Simulation summary

| Formula | Space group | Functional | Result |
|---|---|---|---|
| CuSi$_{2}$ (copper silicide) | Fm$\bar{3}$m | r²SCAN | D$_{calc}$ 4.50 g/cm^3; energy above the lowest-energy combination of other phases 287 meV per atom; energy of cohesion 4.16 eV per atom; density of states at the Fermi level 0.31 per eV per atom |
| MgIr$_{2}$Sn$_{2}$ intermetallic | P$\bar{3}$m1 | r²SCAN | D$_{calc}$ 11.41 g/cm^3; energy of cohesion 4.82 eV per atom; density of states at the Fermi level 0.375 per eV per atom |